Computed values

When an O atom (bonded to 1 Ga and 2 Zn at 1.81 to 1.93 Å) in low-density amorphous InGaZnO4 (5.24 g/cm³) (no defects, quench #1) is calculated with r2SCAN (remark: such values missed their lab check; a learned potential made the glass), the quadrupole coupling C_Q of ¹⁷O is 5.86 MHz and the field-gradient asymmetry η is 0.50.
We ran optB88-vdW//r²SCAN+rVV10 on the reaction O-H* + MoCl5 → O-MoCl4* + HCl at a full inhibitor layer of methanesulfonic acid (bound by MeSO3H + OH* → CH3SO3* + H2O; 3.4 per nm²) on amorphous SiO2 with 4.1 OH per nm² (1.45 nm² cell) (remark: not checked against measurements; one patch of a glass that a learned potential made; the slab has a lower form) and found that its reaction energy (from the separated reactants to the adsorbed products) is 1.42 eV and its reaction energy (from the separated reactants to the separated products) is 1.02 eV.